Computed values

formula; system; functional; remark; result
N–O bond scission in NO* to give N* and O* on CsCl-structured RuSi(110) with mixed Ru/Si termination; -; RPBE//rev-vdW-DF2; -; activation barrier from the adsorbed reactant 1.09 eV
SiOC(CH3)(CHC(CH3)(O))(a) fragmentation to acac(a) + Si(a) on (0001)-oriented cobalt; acac: acetylacetonate; optB88-vdW//rev-vdW-DF2; the same calculation in rev-vdW-DF2 missed its lab check; activation barrier from the adsorbed reactant 0.47 eV
reaction Ni(tmeda)Cl2* → Ni(CH3N(CH2)CH2CH2N(CH3)CH3)Cl2* + H* on Al/Ni-terminated NiAl(110) precovered with 12.2 Al per nm²; 1.64 nm² cell, tmeda: tetramethylethylenediamine; rev-vdW-DF2; "this method missed its lab check on clean surfaces' barriers; an adsorbed state may be short-lived; it may split as it lands; only an estimate, as no saddle converged"; activation barrier from the adsorbed reactant 0.77 eV
dissociation of adsorbed CH2CH into adsorbed CH2 and CH on the Si-terminated NiSi2(111) surface; -; RPBE//rev-vdW-DF2; -; activation barrier from the adsorbed reactant 2.17 eV
H2* → 2 H* on Rh(211); -; r2SCAN+rVV10//rev-vdW-DF2; "the same calculation in rev-vdW-DF2 missed its lab check; it probably has a faster way to split; the slab's lower magnetic state isn't used"; "activation barrier from the adsorbed reactant 0.00 eV; energy of the transition state relative to the gas-phase reactant -0.76 eV"
reaction RuCp2* → Ru(Cp)* + (Cp)* on Ru(0001) precovered with 10.1 H per nm²; surface cell area 1.59 nm²; optB88-vdW//rev-vdW-DF2; "the same calculation in rev-vdW-DF2 missed its lab check on clean surfaces' barriers; the search may have missed a lower arrangement of the layer; DFT didn't follow the whole path"; "activation barrier from the adsorbed reactant 1.41 eV; energy of the transition state relative to the gas-phase reactant 0.53 eV"
reaction Mo((CH3)3CN)* → Mo* + (CH3)3CN* on Mo/N-terminated β-Mo2N(001); -; RPBE//rev-vdW-DF2; "the program warned about an electronic state; the barrier may be too low, as DFT didn't follow the whole path"; activation barrier from the adsorbed reactant 0.93 eV
loss of one Br atom from adsorbed MoO2Br2 to the Mo(110) surface, leaving MoO2Br* and Br*, at a hydrogen precoverage of 5.3 atoms per nm²; surface cell area 1.12 nm²; r2SCAN+rVV10//rev-vdW-DF2; "the same calculation in rev-vdW-DF2 missed its lab check on clean surfaces' barriers; it may split as it lands"; activation barrier from the adsorbed reactant 0.47 eV
dissociation of adsorbed N(CH3)2 into adsorbed CH3NCH2 and H on Cu(111); -; rev-vdW-DF2; this method missed its lab check; activation barrier from the adsorbed reactant 1.01 eV
SiI3N(CH3)2(a) → SiI2N(CH3)2(a) + I(a) on the Si-terminated (112) face of the tetragonal polymorph of WSi2; -; optB88-vdW//rev-vdW-DF2; the same calculation in rev-vdW-DF2 missed its lab check; "activation barrier from the adsorbed reactant 0.15 eV; energy of the transition state relative to the gas-phase reactant -1.15 eV"
the reaction Ta(N(CH3)2)2N* → Ta(N(CH3)2)N* + N(CH3)2* on N-terminated ε-TaN(10-11); -; optB88-vdW//rev-vdW-DF2; the same calculation in rev-vdW-DF2 missed its lab check; activation barrier from the adsorbed reactant 0.99 eV
reaction Si2Cl6* → SiCl2SiCl3* + Cl* on Si-terminated CoSi2(111) precovered with 2.0 Co(Cp) per nm²; surface cell area 1.49 nm²; optB88-vdW//rev-vdW-DF2; "the same calculation in rev-vdW-DF2 missed its lab check on clean surfaces' barriers; the barrier may be too low, as DFT didn't follow the whole path"; "activation barrier from the adsorbed reactant 0.79 eV; reverse activation barrier from the separately adsorbed products 2.35 eV; energy of the transition state relative to the gas-phase reactant -0.10 eV"